Simulation summary

Formula	Symmetry	System	Functional	Remark	Result
Rb₂MnF₅	#123	-	optB88-vdW+U+SOC	not the ground state	computed VBM–CBM gap 1.7 eV
antifluorite Mg₂C	-	yttrium atom occupying a magnesium lattice site (Y_Mg), sublattice concentration 1/32	r2SCAN meta-GGA	doubtful: the moment doesn't fit the electron count, so bands are partly filled on this k-mesh	computed maximum bandgap in the neighbourhood of the Fermi energy 1.046 eV; computed E_LUMO − E_HOMO 0.000 eV
TiTaAl4	Cmcm	(010) surface, 12.2 Å film	HSE06 hybrid DFT	-	computed VBM–CBM gap 0.0 eV
(1 1 0)-oriented Nb₅In surface	#123	7.2 Å thick film	r²SCAN+rVV10	-	density of states within about 0.2 eV of the Fermi energy 1.323 states/eV per atom
V₇WMo₄Pd₄	#107	-	DFT (PBEsol)	doubtful: the average over energy may be far from the value at the Fermi level itself, and can even change the other way	density of states within about 0.4 eV of the Fermi energy 0.755 states/eV per atom
(0 1 0)-oriented W₂CoNi surface	#12	4.2 Å thick film	DFT (PBEsol)	-	density of states within about 0.2 eV of the Fermi energy 1.032 states/eV per atom; spin polarization ratio near the Fermi energy -23.00 %; largest atomic spin magnetic moment 0.923 μB
Ta₃Ru₄Al	#123	-	TM	-	computed VBM–CBM gap 0.0 eV
CdZn2Se3	Cc	(010) surface, 12.3 Å film	HSE06 hybrid DFT	-	ionization potential 6.2 eV
(0 1 0)-oriented ZrTiTe₃ surface	#11	9.5 Å thick film	vdW-DF3-opt2	doubtful: it includes the strain energy of another functional's geometry	surface formation energy 0.8 J m⁻²
V3W3Ge2	R32	(10-10) surface, 5.9 Å film	HSE06 hybrid DFT	-	computed VBM–CBM gap 0.0 eV
ScZr₂Zn₆	#191	-	DFT (PBEsol)	-	density of states within about 0.2 eV of the Fermi energy 0.748 states/eV per atom; Voigt–Reuss–Hill shear modulus 64.46 GPa; aggregate Young's modulus Y (VRH) 160.7 GPa; elastic stiffness constant C11 216.4 GPa; elastic stiffness constant C12 52.42 GPa; elastic stiffness constant C13 75.52 GPa
Sc₃HfC₂S₂	#156	-	MS-PBEl	-	density of states within about 0.4 eV of the Fermi energy 0.253 states/eV per atom
FePt₂	-	(101̄0) slab, around 13 angstroms thick, outermost iron swapped out for ruthenium	HSE06 hybrid DFT	doubtful	work function φ 5.2 eV
Ag2AlBO4	I-4	-	MACE-MPA-0 (machine-learned potential)	-	elastic stiffness constant C44 50.22 GPa; Poisson's ratio (Voigt–Reuss–Hill average) 0.362; polycrystalline longitudinal elastic wave velocity v_l 5.677 km/s; speed of sound (shear waves, polycrystal) 2.643 km/s; Debye temperature from elastic constants 394.8 K
(0 1 0)-oriented In₂AlP₃ surface	#36	10.5 Å thick film	PET-OMat-S (machine-learned potential)	-	surface formation energy 0.5 J m⁻²
(1 0 0)-oriented Ba₂MgB₂S₆ surface	#12	9.9 Å thick film	DFT-LDA	-	computed E_g (direct) 1.637 eV
MnFeGa₂	#123	-	DFT (PBEsol)	-	density of states within about 0.4 eV of the Fermi energy 0.727 states/eV per atom; spin polarization ratio near the Fermi energy -53.07 %; largest atomic spin magnetic moment 2.476 μB
D03 Fe₃Al	-	platinum atom occupying an aluminum lattice site (Pt_Al), sublattice concentration 1/8	PBEsol+DMFT	-	largest local d moment surviving at long times in the paramagnet 2.203 μB; maximum short-time (τ = 0) d-shell moment 2.541 μB
CsScS₂	#160	-	r2SCAN meta-GGA	doubtful	harmonic mean of the directional hole effective masses 0.608 m_0
AgSn₂Bi	#11	-	DFT (PBEsol)	-	density of states within about 0.2 eV of the Fermi energy 0.461 states/eV per atom; Voigt–Reuss–Hill shear modulus 9.37 GPa; aggregate Young's modulus Y (VRH) 26.78 GPa; Poisson's ratio (Voigt–Reuss–Hill average) 0.430; polycrystalline longitudinal elastic wave velocity v_l 2.875 km/s; speed of sound (shear waves, polycrystal) 1.009 km/s
Rh₂AgZn₃	#65	neutral zinc vacancy (V_Zn) (14-fold site), 24-atom supercell, referenced to the pure elements	vdW-DF3-opt1	doubtful: it includes the strain energy of another functional's geometry	E_f 2.3 eV
(1 0 0)-oriented YAu₂Ga₂ surface	#139	4.0 Å thick film	rMS-RPBEl	doubtful: it includes the strain energy of another functional's geometry	surface formation energy 1.1 J m⁻²
Ca₂PtGe₃	#191	gallium atom occupying a germanium lattice site (Ga_Ge), sublattice concentration 1/12	r2SCAN meta-GGA	-	density of states within about 0.4 eV of the Fermi energy 0.289 states/eV per atom
FeWO₄Cl	#129	-	HISS	not the ground state	largest atomic spin magnetic moment 4.186 μB
Ta2As3P	C2/m	Sb substituting for As (8-fold site), 1 in 18	HSE06 hybrid DFT	-	ΔE_sub 1.0 eV
Au₅AgSb	#123	neutral antimony vacancy (V_Sb), 28-atom supercell, referenced to the pure elements	TM	doubtful: it includes the strain energy of another functional's geometry	E_f 1.6 eV
CuSbSe	#198	manganese atom occupying a copper lattice site (Mn_Cu), 25% Mn doping	DFT (PBEsol)	-	density of states within about 0.4 eV of the Fermi energy 0.470 states/eV per atom; spin polarization ratio near the Fermi energy -23.06 %; cell spin magnetic moment 2.017 μB; largest atomic spin magnetic moment 2.164 μB
Mg2Si	Pnma	(001) surface, 16.0 Å film	HISS	-	work function φ 3.7 eV
In₄Ga₃Sb₇	#44	aluminum atom occupying an indium lattice site (Al_In) (site 1 of 4), sublattice concentration 1/8	HSE06 hybrid DFT	-	computed maximum bandgap in the neighbourhood of the Fermi energy 0.462 eV; computed E_LUMO − E_HOMO 0.462 eV
Cs₂YbBr₃Cl	#71	-	LAK	-	mean atomic volume 39 Å3/atom
(0 1 0)-oriented Y₆P₅As surface	#12	6.0 Å thick film	DFT (PBEsol)	-	density of states within about 0.2 eV of the Fermi energy 0.405 states/eV per atom
γ-Ge₃N₄	-	rhodium atom occupying a germanium lattice site (Rh_Ge) (4-fold site), sublattice concentration 1/12	HSE06 hybrid DFT	doubtful	cell spin magnetic moment 1 μB